Computed values

1. H at an interstitial site in amorphous In-Sn-Zn oxide (In:Sn:Zn = 3:1:2 at. ratio), sample #5 (145 atoms), Fermi level at the CBM, relative to ½H2: HSE06 (relaxed in HSE06) (remark: a learned potential made the glass; not checked against measurements; includes a lasting rearrangement of the glass) lowest formation energy over all sites for a hydroxyl next to two trapped electrons at charge -1 0.25 eV
2. interstitial C near the interface between nitrided SiO2 and the polar faces of 4H-SiC, 5.6 Å into the amorphous SiO2 from interface 1, the Si face, (0001), of 4H-SiC against nitrided SiO2, bonded to 1 O + 1 Si at charge +2, bonded to 1 O + 2 Si at charge -1: HSE (remark: one site in one model; one charge is only metastable; includes a wider rearrangement of the stack; this method missed its lab check; includes rebonding) E_vert(-1 → 0) − E_V in 4H-SiC 1.01 eV, E(q = 0, geometry of q = -1) − E(q = 0, relaxed geometry) 2.17 eV, ΔQ between the relaxed geometries of charge states 0 and -1 14.4 amu^½ Å
3. Ag (No. 225), freestanding (111) thin film (t = 0.71 nm), slab of 3 atomic layers, ordered H adlayer (6.9 atoms/nm²) on the top surface, 300 K, transport along [10-1]: PBEsol on rescaled r²SCAN geometries (remark: not checked against measurements) width-normalised ballistic conductance for a chemical potential shift of -0.2 eV 5.02 G₀/nm, width-normalised ballistic conductance for a chemical potential shift of -0.1 eV 4.86 G₀/nm, width-normalised ballistic conductance for a chemical potential shift of +0.1 eV 4.92 G₀/nm, width-normalised ballistic conductance for a chemical potential shift of +0.2 eV 5.20 G₀/nm
4. initially clean Rh(111) after adsorption of 24.1 O atoms per nm², removal of one surface atom as RhO2(g), A = 0.75 nm² per surface cell: RPBE//r²SCAN+rVV10 (remark: not checked against measurements; a rebuilt layer, which a real surface needn't reach; an upper bound; r2SCAN+rVV10's magnetism here may be an artefact) energy cost of removal at the easiest site found, with any ligands abstracted from the surface 3.89 eV
5. zinc-blende InP, nitrogen-phosphorus pair (N_{P}–P_{In}), ground-state structure at each charge state q: r²SCAN (remark: the pair may not be bound) (2+/0) transition level above the valence band 0.38 eV, pressure coefficient of ε(+2/0) − E_V 2 meV/GPa, rate of change with pressure of E_C − E_T for the (+2/0) level 84 meV/GPa
6. amorphous In-Ga-Zn oxide (In:Ga:Zn = 3:1:2), Ga atom (bonded to 4 O; 3.66 Å from the defect) at an O vacancy holding two H (charge +2; as one H on metal and a hydroxyl; the missing O was bonded to 1 In and 2 Zn; nearest metals Zn at 1.9 Å, Zn at 2.0 Å, In at 2.1 Å, In at 3.3 Å and Ga at 3.4 Å): r²SCAN (remark: such values missed their lab check; a learned potential made the glass) ⁷¹Ga quadrupole coupling constant (C_Q) -9.7 MHz, electric field gradient asymmetry parameter 0.86
7. clean (-111) face of ZrO2 in the monoclinic phase, Cl atom (bonded to Cl, and to Zr of the surface) of intact adsorbed Cl2, adsorption density 0.75 nm⁻²: r²SCAN ΔSCF on r²SCAN+rVV10 geometries (remark: not checked against measurements; at best metastable, as a reacted form is lower) Cl 2p3/2 XPS shift, initial-state part (ref. Cl bonded to Cl in Cl2 gas) 0.81 eV
8. hydroxylated α-cristobalite SiO2(101) (single silanols, 4.9 OH/nm²), reaction O-H* + BEt3 → O-BEt2* + C2H6 (first ligand exchange), lateral cell size 1.63 nm²: transition-state theory on rev-vdW-DF2//r²SCAN+rVV10 (remark: r2SCAN+rVV10 missed its lab check on barriers) log_10 k(100 °C) for barrier crossing by the adsorbed reactant (k in s⁻¹) 0.9, log_10 k(200 °C) for barrier crossing by the adsorbed reactant (k in s⁻¹) 3.2, log_10 k(300 °C) for barrier crossing by the adsorbed reactant (k in s⁻¹) 4.7, log_10 k(400 °C) for barrier crossing by the adsorbed reactant (k in s⁻¹) 5.8
9. single silver atom on the (211) face of molybdenum: GGA-PBEsol (remark: the same calculation in r2SCAN+rVV10 missed its lab check on metal adatoms) energy change on adsorbing an isolated atom on the surface (negative if bound) -3.384 eV
10. IrO(CH2CHCH2) adsorbed on Ir(100): RPBE//rev-vdW-DF2 (remark: the same calculation in rev-vdW-DF2 missed its lab check) E_f (vs. Ir(s), CH4(g), H2O(g), H2(g)) 3.89 eV
11. beryllium-doped wurtzite ZnO (25% of cation sites), film orientation (0001), biaxial strain +2%, one Zn36Be12O48 SQS, switching path: uniform, via layered hexagonal: GGA-PBEsol (remark: not checked against measurements) switching barrier E_b 181.6 meV per formula unit, energy of the polarization-reversed state with respect to the starting state, for a fixed dopant arrangement -2.4 meV per formula unit, half the switched polarization along c 85.0 μC/cm²
12. HfZrO4 (Pc), La on Zr's site next to Ti on Hf's site, polar orthorhombic phase, Hf and Zr in alternate (001) planes, charge 0, spin 1/2, about C1 symmetry, nucleus: O with 2 Zr at 2.05 to 2.18 Å and 1 Hf at 2.11 Å, 2.62 Å from the atom with the most spin: HSE (remark: a lower, rearranged state exists; the sign means little, as η is near 1) nuclear quadrupole coupling constant of ¹⁷O 1.13 MHz, asymmetry parameter η 0.92